First-principles data

Formula  Space group  Functional  DOS near E_F (about ±0.4 eV) [states/eV per atom]
Zr2Sn  Pnma  WC  0.898